| formula | space group | system | method | remark | result |
|---|---|---|---|---|---|
| CsAgPSe₃ | #14 | neutral V_Se defect (site 2 of 3), relative to the pure elements, supercell of 24 atoms | DFT-PBEsol | - | E_form 0.84 eV |
| ZrCoC(101̄0) surface | #189 | t_film = 20.6 Å | r2SCAN+rVV10 | - | density of states N(E) averaged over approximately E_F ± 0.2 eV 0.259 states/eV per atom; spin polarization near E_F -18.46 %; maximum site-projected spin moment 1.589 μ_B |
| LaAuN | P4/nmm | - | MS0 | - | density of states N(E) averaged over approximately E_F ± 0.4 eV 0.306 states/eV per atom |
| PtAu₃ | #166 | - | hybrid DFT (HSE06) | - | calculated energy band gap 0.00 eV |
| delafossite LaCuO₂ | #166 | Mo_La defect, 1 in every 13 substituted | hybrid DFT (HSE06) | - | calculated energy gap between occupied and unoccupied states 2.289 eV; total magnetic moment per cell 3 μ_B |
| Mn₂IrSi | #216 | - | DFT-PBEsol | - | E_form -0.40 eV/atom |
| Fe₆AlSi₅(001) surface | #71 | t_film = 5.8 Å | DFT (r2SCAN) | doubtful | workfunction 4.82 eV |
| L12 TiPt₃ | #221 | Mn_Pt defect, 1 in every 24 substituted | hybrid DFT (HSE06) | - | substitutional energy 0.63 eV |